Computed values

Ga3 P1 Sb2 [P3m1], Ge replacing Ga (next to 1 P and 3 Sb), 16.7% Ge substitution
functional: DFT (PBEsol)
lattice constant a: 4.224 Å
lattice constant c: 10.12 Å
mean distance from the doped site to its 4 nearest neighbours: 2.564 Å
change in volume per atom: 1.561 %

tungsten digermanide [I4/mmm]
functional: DFT (r2SCAN)
lattice constant a: 3.323 Å
lattice constant c: 8.184 Å
experimental value: a = 3.337, c = 8.276 Å (MoSi2 type, W-rich limit of homogeneity range, quenched from 77 kbar synthesis, X-ray powder diffraction)

Pt2 S3 Se5 Sn2 [P3m1], Fe replacing Pt (next to 6 Se), 1/6 substitution
functional: rVV10
lattice constant a: 3.787 Å
lattice constant c: 22.08 Å
mean distance from the doped site to its 6 nearest neighbours: 2.465 Å
change in volume per atom: -1.001 %

trititanium aluminide [P63/mmc], Fe replacing Ti, 1/18 substitution
functional: DFT (r2SCAN)
lattice constant a: 5.733 Å
lattice constant c: 4.609 Å
mean distance from the doped site to its 12 nearest neighbours: 2.824 Å
change in volume per atom: -1.193 %

Hf2 S5 Se3 Ti2 [P3m1], Nb replacing Hf (site 1 of 2), 1/8 substitution
functional: r2SCAN+D3(BJ)
lattice constant a: 3.555 Å
lattice constant c: 23.62 Å
mean distance from the doped site to its 6 nearest neighbours: 2.542 Å
change in volume per atom: -1.107 %

Li2 Pd9 W1 [P4/mmm]
functional: DFT (r2SCAN)
lattice constant a: 3.887 Å
lattice constant c: 11.57 Å
density: 10.98 g/cm³
mean distance to the nearest neighbour: 2.705 Å
mean distance from Li to its 12 nearest neighbours: 2.754 Å

Al2 Mg1 Se4 [P-42m], Ga replacing Al, 1/8 substitution
functional: hybrid DFT (HSE06)
lattice constant a: 5.463 Å
lattice constant c: 5.954 Å
mean distance from the doped site to its 4 nearest neighbours: 2.434 Å
change in volume per atom: 0.104 %

palladium diselenide [P21/c]
functional: rVV10
lattice constant a: 4.260 Å
lattice constant b: 5.881 Å
lattice constant c: 6.023 Å

Au1 Zn2 Zr1 [Fm-3m]
functional: DFT (r2SCAN)
lattice constant a: 6.406 Å
density: 10.58 g/cm³
mean distance to the nearest neighbour: 2.774 Å
shortest distance between two atoms: 2.774 Å

Cd5SeTe4 [Cm], Cl substituting for Te (site 2 of 2), 1 in 12
functional: DFT (r2SCAN)
lattice constant a: 7.925 Å
lattice constant b: 22.96 Å
lattice constant c: 4.577 Å
mean distance from the doped site to its 4 nearest neighbours: 2.849 Å
change in volume per atom: 0.349 %

Ca1 O4 Sb2 [C2/m]
functional: r2SCAN+D3(BJ)
lattice constant a: 19.00 Å
lattice constant b: 4.082 Å
lattice constant c: 5.962 Å

As4 Ga1 In7 Sb4 [Pm], Se replacing As (site 4 of 4), 1/8 substitution
functional: DFT (r2SCAN)
lattice constant a: 7.711 Å
lattice constant b: 4.487 Å
lattice constant c: 14.72 Å
mean distance from the doped site to its 4 nearest neighbours: 2.778 Å
change in volume per atom: 0.964 %